Simulation summary

Compound	Space group	Method	Linear dichroism in S K-edge XAS [Mb]	E_CBM − E_peak for the first S K-edge XANES peak (BSE) [eV]
orthorhombic Al5As3S3	Pmm2, No. 25	BSE on r2SCAN	0.21	-0.4
orthorhombic Tl5Nb2S4Br9	Immm, No. 71	BSE on r2SCAN	0.68	2.2
monoclinic Cu2MgSiTe3S	Cm, No. 8	BSE on r2SCAN	0.31	0.5
As2S5	Fdd2	BSE on r2SCAN	0.59	1.6
cubic antimony trisulfide	Fd-3m, No. 227	BSE on r2SCAN	0.00	-0.1
tetragonal CuHg2BS4	I-4, No. 82	BSE on r2SCAN	0.03	-0.9
olivine-type magnesium thioaluminate	-	BSE on r2SCAN	0.10	-2.8
tetragonal CuAlGeS4	I-4, No. 82	BSE on r2SCAN	0.06	1.2